Sc$_3$Pd$_2$In$_4$ in #174, neutral Pd$_\text{Sc}$, 27-atom cell, from the pure elements | mBEEF (remark: doubtful: it includes the strain energy of another functional's geometry) | defect formation energy 1.6 eV
FeNi2S4 in I41/amd, neutral S vacancy, 28-atom cell, from the pure elements | r²SCAN (remark: doubtful) | defect formation energy -0.2 eV
Cs$_2$SrMgBi$_2$ in #115, neutral Cu$_\text{i}$, 24-atom cell, from the pure elements | WC (remark: doubtful: it includes the strain energy of another functional's geometry) | defect formation energy 1.9 eV
MgHfO$_3$ in #148, neutral V$_\text{Hf}$, 40-atom cell, from the pure elements | LDA (remark: doubtful: it includes the strain energy of another functional's geometry) | defect formation energy 16.9 eV
CaMg2AsSb in P3m1, neutral Mg-on-Ca antisite, 45-atom cell, from the pure elements | GGA-PBEsol | defect formation energy 1.9 eV
Mg$_6$AuBi$_2$ in #189, neutral Bi$_\text{Mg}$ (10-fold site), 27-atom cell, from the pure elements | rMS-RPBEl (remark: doubtful: it includes the strain energy of another functional's geometry) | defect formation energy 1.2 eV
CaLaAuSn in F-43m, neutral Au-on-Ca antisite, 32-atom cell, from the pure elements | AM05 (remark: doubtful: it includes the strain energy of another functional's geometry) | defect formation energy 1.5 eV
CaTl$_2$Br$_4$ in #2, neutral V$_\text{Br}$ (2-fold site), 35-atom cell, from the pure elements | LDA (remark: doubtful: it includes the strain energy of another functional's geometry) | defect formation energy 4.5 eV